1. monoclinic IrSn2Sr2 [C2/m, No. 12]: r²SCAN electrons per atom (filled shells, Ir 5d) 8.4, band centre from the Fermi level (filled shells, Ir 5d) -2.21 eV, electrons per atom (filled shells, Sn 5s) 1.6, band centre from the Fermi level (filled shells, Sn 5s) -7.32 eV, electrons per atom (filled shells, Sn 5p) 3.3, band centre from the Fermi level (filled shells, Sn 5p) -2.19 eV
2. monoclinic Cr4Fe [C2/m, No. 12]: r²SCAN electrons per atom (filled shells, Cr 3d) 5.1, band centre from the Fermi level (filled shells, Cr 3d) -2.83 eV, electrons per atom (filled shells, Fe 3d) 6.8, band centre from the Fermi level (filled shells, Fe 3d) -2.74 eV
3. orthorhombic BaBi3Ir [Pmn2_1, No. 31]: r2SCAN+rVV10 electrons per atom (filled shells, Bi 6p) 3.5, band centre from the Fermi level (filled shells, Bi 6p) -2.94 eV
4. tetragonal CuMnRhZn [I-4m2, No. 119]: r²SCAN electrons per atom (filled shells, Zn 3d) 10, band centre from the Fermi level (filled shells, Zn 3d) -7.59 eV
5. Sc4AgAu3 [R-3m]: r²SCAN electrons per atom (filled shells, Sc 3d) 1.9, band centre from the Fermi level (filled shells, Sc 3d) -2.29 eV, electrons per atom (filled shells, Ag 4d) 9.7, band centre from the Fermi level (filled shells, Ag 4d) -5.35 eV, electrons per atom (filled shells, Au 5d) 9.6, band centre from the Fermi level (filled shells, Au 5d) -5.24 eV
6. orthorhombic B4TiZr [Immm, No. 71]: r²SCAN electrons per atom (filled shells, Zr 4d) 3.0, band centre from the Fermi level (filled shells, Zr 4d) -4.01 eV, electrons per atom (filled shells, Ti 3d) 2.8, band centre from the Fermi level (filled shells, Ti 3d) -2.94 eV, electrons per atom (filled shells, B 2p) 2.5, band centre from the Fermi level (filled shells, B 2p) -4.98 eV
7. monoclinic GeHfO5Pb [C2/c, No. 15]: r²SCAN electrons per atom (filled shells, Pb 6s) 1.9, band centre from the valence band top (filled shells, Pb 6s) -5.30 eV, electrons per atom (filled shells, Pb 6p) 0.8, band centre from the valence band top (filled shells, Pb 6p) -3.24 eV, electrons per atom (filled shells, Hf 5d) 1.7, band centre from the valence band top (filled shells, Hf 5d) -3.66 eV
8. tetragonal CrO6TaZr [P4_2nm, No. 102]: r2SCAN+U electrons per atom (filled shells, O 2p) 4.9, band centre from the valence band top (filled shells, O 2p) -3.10 eV
9. rhombohedral LaPd8Sr3 [R3m, No. 160]: r²SCAN electrons per atom (filled shells, La 5d) 2.2, band centre from the Fermi level (filled shells, La 5d) -2.81 eV, electrons per atom (filled shells, La 4f) 0.2, band centre from the Fermi level (filled shells, La 4f) -2.39 eV, electrons per atom (filled shells, Pd 4d) 9.5, band centre from the Fermi level (filled shells, Pd 4d) -2.84 eV
10. hexagonal RbSSeY [P6_3mc, No. 186]: r2SCAN+rVV10 electrons per atom (filled shells, Rb 4p) 6.0, band centre from the valence band top (filled shells, Rb 4p) -10.39 eV, electrons per atom (filled shells, Y 4d) 1.7, electrons per atom (filled shells, Se 4p) 4.9, band centre from the valence band top (filled shells, Se 4p) -1.29 eV, electrons per atom (filled shells, S 3p) 5.0
11. MgPd6Si4 [P-6m2]: r²SCAN electrons per atom (filled shells, Pd 4d) 9.3, band centre from the Fermi level (filled shells, Pd 4d) -4.26 eV, electrons per atom (filled shells, Si 3p) 2.9, band centre from the Fermi level (filled shells, Si 3p) -4.38 eV
12. Ra3ZnNb2O9 [P-3m1]: r²SCAN electrons per atom (filled shells, Zn 3d) 10, band centre from the valence band top (filled shells, Zn 3d) -4.46 eV, electrons per atom (filled shells, Nb 4d) 2.6, band centre from the valence band top (filled shells, Nb 4d) -3.10 eV, electrons per atom (filled shells, O 2p) 5.1, band centre from the valence band top (filled shells, O 2p) -1.74 eV